Calculated properties

- SnGeSe₃ (space group P2₁/c): HSE12s calculated band gap 1.46 eV
- Rb4MnBr6 (space group R-3c), neutral H interstitial, 44-atom cell, from the pure elements: r2SCAN+rVV10 (remark: doubtful: it includes the strain energy of another functional's geometry) defect formation energy 1.45 eV
- PbSnS₂, (101̄0)-oriented film, t_film ≈ 8 Å, surface ∥ parent {211}_cubic, outermost Pb → Sr: HSE06 calculated band gap 0.91 eV
- orthorhombic lanthanum tantalate, substitutional H on the O site (site 3 of 4), sublattice concentration 1/16: PBEsol substitution energy 4.92 eV
- GaAl₄BN₆ (space group P3), substitutional C on the N site (site 1 of 4), sublattice concentration 1/18: PBEsol+SOC calculated widest gap near the Fermi level 3.052 eV, calculated gap between filled and empty levels 0.000 eV
- HfTiSi₄ (space group F222): PBEsol density of states within about 0.2 eV of the Fermi level 0.345 states/eV per atom, shear modulus (Hill average) 111.2 GPa, Young's modulus (Hill average) 267.4 GPa, Poisson's ratio (Hill average) 0.203, longitudinal speed of sound in a polycrystal 6.867 km/s, transverse speed of sound in a polycrystal 4.194 km/s
- WMo₃S₂Te₆ (space group Pm): HSE06+D3(BJ) density of states within about 0.4 eV of the Fermi level 0.210 states/eV per atom
- BeCdSe₂ (space group Pna2₁), substitutional I on the Se site (site 1 of 2), sublattice concentration 1/16: PBEsol substitution energy 1.98 eV
- AgCu₅ (space group Cmmm): SevenNet-l3i5 (machine-learned potential) energy of formation 0.06 eV/atom
- In₄Se₃S (space group R3m): HSE06+D3(BJ) calculated widest gap near the Fermi level 1.251 eV, calculated gap between filled and empty levels 1.251 eV
- CoPt₂Ni₃ (space group P3̄m1), (101̄0) face, 4.6 Å thick film: HSE12s (remark: doubtful: the run may have ended in a false, metastable or unconverged electronic or spin state) largest spin moment on one atom 2.590 μB
- Rb2PdAgF6 (space group I4/mmm): PBEsol+DMFT largest lasting moment of a d shell in the paramagnet 1.173 μB, largest instantaneous moment of a d shell 1.563 μB